Calculated properties

With HSE06, we obtain for Mn(SO₄)₂ (manganese disulfate) in R3, rhombohedral a max abs(m) in Mn atomic spheres of 2.79 Bohr magnetons.